Computed values

(101)-oriented α-cristobalite SiO2 with 2.4 O–TMS and 2.4 OH surface groups per 100 Å², band of the symmetric Si-C stretch of CH3 bonded to Si (mixed with the symmetric Si-O stretch of O bonded to two Si; 4 modes per cell), cell area 1.6 nm² / DFT (PBEsol) (remark: one of several forms of this termination) / avg. bond length (stretching bonds) 1.865 Å